DFT results

We ran PBEsol on the band of the antisymmetric C-H stretch of CH3 bonded to three Ru (one mode per cell) at the reacting site after the step AlMe2(OiPr) → AlMe(OiPr)* + Me* on clean (0001) surface of ruthenium (A_cell = 1.0 nm²) (remark: such values missed their lab check in r2SCAN+rVV10; the product may have lower forms) and found that its harmonic frequency is 2753 cm^-1.
We ran RPBE at r2SCAN's lattice on the nitrogen-aluminum pair (Nᵢ–Al_Ga) in wurtzite gallium(III) nitride (charge 0, C1 symmetry, local vibrational mode: the 2nd highest of 6, shared by the defect's Al and N) and found that its harmonic vibrational frequency is 779 cm^-1.
When the vacancy-aluminum pair (V_Ga–Al_Ga) in indium gallium zinc oxide (#10) (Ga and Zn ordered in rows, charge -3, C1 symmetry, local vibrational mode: the highest of 2 found about its light atoms, mainly a stretch of O-Al) is calculated with PBEsol at r2SCAN's lattice (remark: its lab check passed, but had no case like this), the harmonic vibrational frequency is 791 cm^-1.
We ran r2SCAN+rVV10 on the band of the rock of CH3 bonded to Si (the 3rd highest in wavenumber of 3 such; one mode per cell) at the reacting site after the step Hf-O-H* + SiMe3(NMe2) → Hf-O-SiMe3* + HNMe2 (earlier: HfCl4 binds at O-H and loses Cl as HCl, then H2O replaces the grafted group's Cl with OH, releasing HCl (three times)) on Q³ α-cristobalite SiO₂(101) surface (4.9 SiOH nm⁻²) (A_cell = 1.6 nm²) (remark: such values missed their lab check in r2SCAN+rVV10; the product may have lower forms) and found that its harmonic frequency is 672 cm^-1 and its ω_harm (D in place of H) is 506 cm^-1.
We ran rev-vdW-DF2 on the band of the Si-B stretch of BH2 bonded to Si (one mode per cell) at the reacting site after the step BH3(g) → BH2* + H* (at two neighbouring top atoms (bare Si and bare Si)) on otherwise H-covered Si(111) (1.2 nm² cell) (remark: the product may have lower forms) and found that its harmonic frequency is 642 cm^-1.
When Sn on C's site next to interstitial C in C (Fd-3m) (charge -2, Cs symmetry, local vibrational mode: the highest of 6 found about its light atoms, mainly a stretch of C-C) is calculated with HSE06 at r2SCAN's lattice (remark: the defect has a further local mode, which wasn't calculated), the harmonic vibrational frequency is 1881 cm^-1.
We ran HSE06 at r2SCAN's lattice on the hydrogen-boron pair (Hᵢ–B_In) in zinc-blende indium(III) phosphide (charge +1, C3v symmetry, local vibrational mode: the highest of 10, mainly a stretch of P-H) and found that its harmonic vibrational frequency (64-site supercell, single k-point) is 2385 cm^-1.
We ran r2SCAN+rVV10 on the band of the wag of CH2 bonded to C and N (mixed with the umbrella of CH3 bonded to C; 2 modes per cell) at the reacting site before the step N-Hf(NH2)(NEtMe)2* + NH3 → N-Hf(NH2)2(NEtMe)* + HNEtMe (earlier: Hf(NEtMe)4 binds at N-H and loses NEtMe as HNEtMe, then NH3 replaces the grafted group's NEtMe with NH2, releasing HNEtMe) on NH₂/NH-terminated β-Si₃N₄(0001) (6.0 NH₂ nm⁻², 6.0 NH nm⁻²) (A_cell = 1.5 nm²) (remark: such values missed their lab check in r2SCAN+rVV10) and found that its intensity-weighted centroid of the harmonic frequencies is 1385 cm^-1.